Computed values

Formula & Symmetry & Method & Result \\
\hline
MnFe2S4 & I-42m & hybrid DFT (HSE06) & theoretical band gap 1.90 eV \\
KAg3S2 & Fd-3m & DD-RSH-CAM with spin-orbit coupling & theoretical band gap 2.93 eV \\
RuI3 & Pmmn & r²SCAN+rVV10 & volume 33.1 Å3/atom \\
Li4VO4F & P2_1 & DFT (r2SCAN) & volume 10.4 Å3/atom \\
K2NaInP2 & Ibam & hybrid DFT (HSE06) & theoretical band gap 1.83 eV \\
Hf2Ti3Ni2Os3 & P4mm & DFT (r2SCAN) & E_form -0.62 eV atom⁻¹ \\
NaInCl2F2 & P2/c & r²SCAN+rVV10 & shear modulus μ 12 GPa; E-modulus 33 GPa \\
MgMnTc2O6 & R3 & r²SCAN+U & energy gain of noncollinear order over the lowest collinear state 4.2 meV per magnetic atom; non-collinear energy gain ΔE at fixed cell and atomic positions 3.1 meV per magnetic atom; energy gain of noncoplanar order over the lowest coplanar or collinear state 0.0 meV per magnetic atom; stabilization energy of the most stable spin configuration found, collinear or not, relative to the trial's own configuration 4.2 meV per magnetic atom; spin-spin angle θij of the nearest noncollinear pair 69 °; net moment per magnetic atom from an unconstrained noncollinear calculation 0.55 μ_B \\
Zr3TiRh2 & Fmm2 & DFT (r2SCAN) & volume 19.1 Å3/atom \\
MnSnO3(OH) & Cc & a test of r²SCAN+rVV10's magnetic order (no splitting calculated) & average altermagnetic splitting ⟨ΔE⟩ from HSE06 0.000 eV \\
HgSnF8 & Cmmm & optB86b-vdW & E_compound − E_competing phases 30 meV/atom \\
Ra2LaNbO6 & C2/m & r²SCANh & theoretical band gap 4.34 eV \\
RbCu3Br4 & P2 & r²SCAN+rVV10 & E_form -0.73 eV atom⁻¹ \\
LaNiSi3 & I4mm & DFT (r2SCAN) & shear modulus μ 72 GPa; E-modulus 180 GPa \\
Nb2Pd2In & P4/mbm & DFT (r2SCAN) & volume 17.7 Å3/atom \\
KNaNi2H6 & P6_3/mmc & DFT (r2SCAN) & calculated density 3.22 g/cm^3; E_compound − E_competing phases 63 meV/atom; cohesive energy 2.70 eV atom⁻¹; N(EF) 0.06 per eV per atom \\